Simulation summary

formula; space group; system; observed; method; remark; result
cubic BaSrAl4; F-43m, #216; -; -; DFT-PBEsol; -; "EPC constant λ 0.510; 300 K electron mean free path 5.861 nm"
rhombohedral ScCuS2; R-3m, #166; -; -; DFT-PBEsol; without LO-TO splitting; maximum zone-center phonon frequency (no LO-TO splitting) 443 cm⁻¹
tetragonal ScAlPAs; P-4m2, #115; -; -; DFT-PBEsol; -; mean atomic volume 24 Å³ per atom
monoclinic MoSSe; Cm, #8; +1.5% biaxial strain in the (100) plane; -; r2SCAN+D3(BJ); -; mean atomic volume 20 Å³ per atom
orthorhombic Sr2Al3; Fdd2, #43; on the lattice of Ca2Al3; -; r2SCAN+D3(BJ)+SOC; -; D(E) averaged from about 0.2 eV below to about 0.2 eV above EF 0.548 states/eV per atom
cubic Al3BN4; P-43m, #215; -; -; hybrid DFT (HSE06); -; mean atomic volume 9 Å³ per atom
rhombohedral ScTaC2; R-3m, #166; -; -; DFT (r2SCAN); -; mean atomic volume 12 Å³ per atom
SnPb3C2Ge2; Pmm2; -; -; DFT (r2SCAN); -; min. optical phonon freq. at Γ (imag. as negative) 31.03 cm⁻¹
monoclinic BiSb3S4Te2; Cm, #8; -; -; r2SCAN+D3(BJ); -; "lattice constant a 19.29 angstrom; b lattice parameter 4.050 angstrom; cell parameter along the c axis 7.096 angstrom; theoretical density 5.778 g/cm³; mean NN distance 2.755 angstrom; conventional unit cell angle β 96.92 degrees"
monoclinic CdCu2SnTe3Se; Cm, #8; -; -; vdW-DF-cx; -; mean atomic volume 29 Å³ per atom
orthorhombic Ga2AlPSb2; Imm2, #44; -; -; PET-OMAD-S (machine-learned potential); -; bulk modulus K 58 GPa
monoclinic ZnCd3SSe2Te; Cm, #8; -; -; HSE03; -; calculated minimum vertical band gap 1.167 eV
monoclinic MnCo4Pd; P2/m, #10; -; -; PET-OMat-S (machine-learned potential); -; min. optical phonon freq. at Γ (imag. as negative) 78.81 cm⁻¹
Cu2SnCl6; R3; +1.5% biaxial strain in the (0001) plane; -; HSE06+D3(BJ); -; calculated Eg 2.4 eV
cubic ScPdCdZn; F-43m, #216; -; -; MACE-MPA-0 (machine-learned potential); -; min. optical phonon freq. at Γ (imag. as negative) 70.93 cm⁻¹
trigonal ZrSSe; P3m1, #156; -; ZrSSe (P-3m1): band gap 1.46 eV (single crystal, n-type, approximate); HSE06+D3(BJ); -; calculated Eg 1.3 eV
LaCuO3; R-3c; -; -; PBEsol+DMFT; -; "largest screened d-shell local moment in the paramagnetic phase 0.103 μ_B; instantaneous d-shell moment (maximum over sites) 0.941 μ_B; quasiparticle mass enhancement 1/Z 1.315"
monoclinic SrCdIn; C2/m, #12; -; -; DFT (r2SCAN); -; "EPC constant λ 0.349; 300 K electron mean free path 8.093 nm"
tetragonal ZrNi2Cu; I4/mmm, #139; -; -; DFT (r2SCAN); -; resistivity ρ at 300 K 14 micro-ohm cm
tetragonal Cs2Na2OAt2; I4/mmm, #139; -; -; DFT-PBEsol; -; electron effective mass m* 0.25 m0
B2 NiMn; Pm-3m, #221; +3% uniaxial strain along [111]; -; MACE-MPA-0 (machine-learned potential); without LO-TO splitting; maximum zone-center phonon frequency (no LO-TO splitting) 227 cm⁻¹
orthorhombic InGaPAs; Pmm2, #25; -; -; MN15; -; calculated minimum vertical band gap 2.371 eV
trigonal Ga2Al2P3Bi; P3m1, #156; -; -; DFT-PBEsol; -; "D(E) averaged from about 0.2 eV below to about 0.2 eV above EF 0.158 states/eV per atom; shear modulus (VRH average) 27.53 GPa; polycrystalline Young's modulus (Hill) 72.95 GPa; elastic stiffness constant C11 104.4 GPa; elastic stiffness constant C12 55.86 GPa; elastic stiffness constant C13 43.88 GPa"
rhombohedral LaPt4Al3; R-3m, #166; +0.75% biaxial strain in the (11-20) plane; -; r2SCAN-L; -; D(E) averaged from about 0.2 eV below to about 0.2 eV above EF 0.268 states/eV per atom